Calculated properties

DFT (r2SCAN) predicts that CaZnGa in C2/m has a N_3d(E<sub>F</sub>) of Ca in states/(eV·Ca atom) of 0.40, a N_3d(E<sub>F</sub>) of Zn in states/(eV·Zn atom) of 0.009, a N_4s(E<sub>F</sub>) of Ga in states/(eV·Ga atom) of 0.027 and a N_4p(E<sub>F</sub>) of Ga in states/(eV·Ga atom) of 0.51.

DFT (r2SCAN) predicts that Sr<sub>3</sub>Mg<sub>2</sub>Ag<sub>4</sub> in C2/m has a N_4d(E<sub>F</sub>) of Sr in states/(eV·Sr atom) of 0.72 and a N_4d(E<sub>F</sub>) of Ag in states/(eV·Ag atom) of 0.029.

DFT (r2SCAN) predicts that NbMoCo6 in Pmm2 has a N_4d(E<sub>F</sub>) of Nb in states/(eV·Nb atom) of 0.40, a N_4d(E<sub>F</sub>) of Mo in states/(eV·Mo atom) of 0.54 and a N_3d(E<sub>F</sub>) of Co in states/(eV·Co atom) of 0.48.

DFT (r2SCAN) gives Mn<sub>4</sub>FeGa in C2/m a N_3d(E<sub>F</sub>) of Mn in states/(eV·Mn atom) of 0.30, a N_3d(E<sub>F</sub>) of Fe in states/(eV·Fe atom) of 0.45, a N_4s(E<sub>F</sub>) of Ga in states/(eV·Ga atom) of 0.031 and a N_4p(E<sub>F</sub>) of Ga in states/(eV·Ga atom) of 0.30.